First-principles data

crystal & system & method & remark & result \\
\hline
amorphous InGaZnO4 quenched at 3 K/ps & O atom (of a hydroxyl; neighbours Zn at 1.94 Å (which has 4 O), In at 2.11 Å (5 O); H at 0.990 Å; 0.99 Å from the defect) at interstitial H (charge +1; as a hydroxyl; nearest metals Zn at 2.5 Å, In at 2.6 Å, Ga at 2.9 Å, Zn at 2.9 Å and Zn at 3.1 Å) & r2SCAN ΔSCF & a learned potential made the glass; includes a lasting rearrangement of the glass; without the cell's charged background, about 0.2 eV higher per unit of positive charge & core-level O 1s binding-energy shift (relative to its element's mean in the defect-free film) 0.98 eV \\
amorphous SiO2 bearing 4.1 OH groups per square nanometer & O atom (in H2HfO2; bonded to H and Hf; one of 2 alike) of the adsorbed product of the step O-H* + O-Hf(OH)3* → (O)2Hf(OH)2* + H2O (earlier: HfCl4 binds at O-H and loses Cl as HCl, then H2O replaces the grafted group's Cl with OH, releasing HCl (three times)), adsorbed at a surface density of 0.69 × 10¹⁴ per cm² & HSE06 ΔSCF on r2SCAN+rVV10 geometries & not checked against measurements; one small patch, and a learned potential made the glass; the surface is metastable, as it has a lower form; the product may have lower forms & core-level O 1s binding-energy shift (relative to O bonded to 2 H in gaseous H2O) -1.96 eV \\